{"compound": "monoclinic HfO₂(010) sandwiched between TiN(001) electrodes with an excess of 3.7 O atoms/nm²", "system": "added Al atom (bonded to 5 O at 1.80 to 1.98 Å; 3.3 Å into the monoclinic HfO2(010) from the electrode's outer plane) at Al on Hf's site (3.3 Å into the monoclinic HfO2(010) from the electrode's outer plane) in a stack", "method": "PBEsol ΔSCF on r2SCAN geometries", "remark": "atoms' shifts narrowly missed their lab check; one small model of the interface; the oxide's binding energies are probably too high", "core-level Al 2p binding energy (from the Fermi level, calibrated to one measured line) [eV]": 74.76}